Computed values

rev-vdW-DF2 run on reaction Pt(CH2CHCH2)2* → Pt(CH2CHCH2)* + CH2CHCH2* on Si-terminated PtSi(011) (axes b < a < c) precovered with 17.7 Pt per nm², 1.58 nm² surface supercell (remark: the surface itself rearranges) finished: Pt-C distance in the transition state (breaking bond) = 2.55 Å, magnitude of the transition state's imaginary frequency (rigid slab) = 71 cm-1, net Bader charge on the adsorbate in the transition state = 0.12 e, zero-point correction to the forward barrier = -0.03 eV